At the RPA+ on HSE06's orbitals level, interstitial hydrogen (Hᵢ) diffusion in zinc sulfide (zinc-blende, q=-1) (remark: this method missed its lab check) shows a 3D migration barrier of 1.07 eV.